DFT results

| formula | symmetry | system | functional | remark | result |
|---|---|---|---|---|---|
| isolated Co adatom on Mo(110) with 25% Pb in the top layer | - | - | r2SCAN+rVV10 | not checked against measurements; the adatom is metastable, as it's lower once it enters or rearranges the surface; a lower route may have been missed; the added element's arrangement is assumed | E_exch, barrier for swapping with a top-layer atom 1.519 eV |
| amorphous Ga-Zn-O with Ga:Zn = 2:1 | - | H atom (neighbours Ga at 1.55 Å (which has 4 O), Ga at 1.94 Å (3 O); nearest O at 2.44 and 2.46 Å) at an O vacancy holding one H (charge -1; as H on metal; the missing O was bonded to 3 Ga; nearest metals Ga at 1.7 Å, Ga at 1.8 Å, Ga at 2.2 Å, Zn at 2.9 Å and Ga at 3.1 Å) | HSE06 on r2SCAN geometries | such values missed their lab check, which had only other elements; a learned potential made the glass; metals trap two of the electrons | ²H NMR quadrupolar coupling parameter C_Q 0.089 MHz; quadrupole asymmetry parameter η 0.06 |
| a-InGaZnO (In:Ga:Zn = 3:1:1) | - | In atom (with a share of the trapped electrons; neighbours O at 2.13, 2.24, 2.25, 2.26 and 2.31 Å; nearest metal In at 2.89 Å; 2.47 Å from the defect) at an O vacancy holding one H (charge -1; as H on metal; the missing O was bonded to 4 In; nearest metals In at 2.1 Å, In at 2.1 Å, In at 2.5 Å, In at 2.6 Å and In at 2.8 Å) | LAK on r2SCAN geometries | such values missed their lab check, which had only other elements; a learned potential made the glass; it may ionize in a larger cell; metals trap two of the electrons, and in HSE06 such forms are almost never as stable as charge +1 | C_Q (e²qQ/h) of ¹¹⁵In 182 MHz; quadrupole asymmetry parameter η 0.18 |
| Se-site-doped ZnSe (F-43m) with 6.9×10²⁰ Cl atoms per cm³ (3.12% of that sublattice) | - | regular array of uncharged dopant atoms, r2SCAN-optimized cell of the undoped host, site point group -43m | DFT (r2SCAN) | not checked against measurements | mean nearest-neighbour distance of chlorine 2.601 Å; displacement Δr of Cl relative to the host lattice site 0.00 Å; average first-shell distance around the replaced atom in the undoped lattice 2.454 Å |
| monoclinic ZrO₂ | P2₁/c, #14 | complex of an O vacancy and La at the Zr position (VO–LaZr), most favourable atomic arrangement for each defect charge | DFT (r2SCAN) | the supercell may bias an open shell's anisotropy; not checked against measurements | strain derivative of the formation energy in charge state 0 under tensile biaxial strain in the (001) plane -129 meV/%; strain derivative of the defect formation energy under uniaxial tension along [100], charge state 0 -35 meV/% |
| C-type Y₂O₃ | - | Cu at the Y position (CuY), at the Y site with 6 O neighbors (average distance 2.28 Å), spin moment 2 μB in the 0 charge state and 1 μB in the -1 charge state, with the 0 charge state in a metastable structure | HISS | the host also self-traps holes; from an extrapolated curve; such barriers missed their lab check, and real ones can be far lower | hole capture barrier E_b (classical, CCD, initial charge state q = -1) 0.05 eV |
| wurtzite AlN | P6₃mc, #186 | complex of Sc at the Al position and S at the N position (ScAl–SN), most favourable atomic arrangement for each defect charge | DD-r2SCAN | not checked against measurements | relaxation volume of the defect with charge 0 20.0 Å3; strain derivative of the formation energy in charge state 0 under tensile biaxial strain in the (001) plane -471 meV/%; rate of change of the formation energy with uniaxial-stress tensile strain along [100], q = 0, lowest value over orientations -188 meV/%; strain sensitivity of the defect formation energy under [100] uniaxial tensile stress, signed maximum over orientations (q = 0) -157 meV/% |
| the reactant complex of the gas-phase oxidative addition Ru(tmm)(CO)2 + SiHCl3 → RuH(SiCl3)(tmm)(CO)2 | - | singlet; tmm: trimethylenemethane | ωB97M-V//ωB97X-D3(BJ) | not checked against measurements | relative enthalpy at 298 K (vs. separated reactants) -60.7 kJ mol⁻¹ |
| reaction Rh(MeCp)(chd)* → Rh(chd)* + (MeCp)* on Rh(211) precovered with 7.9 O per nm² | - | 1.78 nm² cell, chd: 1,3-cyclohexadiene | rev-vdW-DF2 | this method missed its lab check on clean surfaces' barriers; the layer rearranges into a higher form than its reference, and a lower one may exist | apparent activation barrier, referenced to the gas-phase reactant -0.94 eV |
| C | Fd-3m, #227 | complex of a H interstitial defect and a substitutional As atom (Hᵢ–As(C)), total spin moment of 0 μB in the +2 charge state and 1 μB in the +1 charge state | HISS | the pair isn't bound at some charges; such values missed their lab check | E_em for electron capture at q = +2 (vertical, if radiative) 2.76 eV; vertical photoionization energy for electron emission from charge state +1 5.62 eV; vertical luminescence energy for valence-band hole capture, initial defect charge +1 0.40 eV; E_opt (vertical), hole photoionization to the valence band from charge +2 3.26 eV |
| rearranged form of amorphous HfO2 with F, then modified (added HF: 0.8 per nm²) | - | recoil ejection of OH from the surface, outward momentum normal to the surface imparted to the entire OH moiety, attached via 2 O–Hf bonds with its O lying 2.52 Å beneath the topmost atom, 1.19 nm² simulation cell, 0 K | DFT (r2SCAN) | not checked against measurements; a learned potential made the glass | unrelaxed removal energy of neutral OH (all atoms fixed) 6.55 eV |
| atomic H adsorbed on Al/Rh-terminated RhAl(110) precovered with 13.8 H per nm² | - | 1.01 nm² cell | rev-vdW-DF2 | - | net Bader charge of the adsorbate -0.30 e; work function shift upon adsorption -0.11 eV; highest harmonic wavenumber of the adsorbate 1757 cm-1 |